Computed values

r²SCAN run on monoclinic YRe2SiC (C2/m) finished: E_f = -0.55 eV/atom
r²SCAN run on trigonal Mn3Nb6O11 (P-3m1) finished: average volume per atom = 12.2 A^3/atom